r²SCAN run on Mo (molybdenum) [Fddd, No. 70] finished: density = 9.973 g cm⁻³, mean distance to the closest neighbouring atom = 2.643 angstrom, unit-cell edge length a = 2.643 angstrom, lattice parameter b = 5.435 angstrom, length of lattice vector c = 8.896 angstrom, Mo-site bond length averaged over the 10 nearest neighbours = 2.813 angstrom; vs experiment: Mo (Im-3m): density = 10240 kg/m³
MACE-MPA-0 (machine-learned potential) run on TaNbGe2Si2 [C2/m] (remark: without LO-TO splitting) finished: top zone-centre optical mode = 287 cm-1
mBEEF run on TiSnO4 [I-4m2] finished: cell volume per atom = 12.7 Å^3/atom
rev-vdW-DF2+SOC run on TaSi2C3 [P3m1, No. 156] finished: density of states within about 0.2 eV of the Fermi energy = 0.401 states/eV per atom